Simulation summary

interstitial Co in H-free amorphous SiOC at 9% C, total cell charge +1, mean over cells of the lowest-energy site by DFT (r2SCAN) (remark: this method missed its lab check; the glass is a bond-switching model) -> NN distance around Co 2.01 angstrom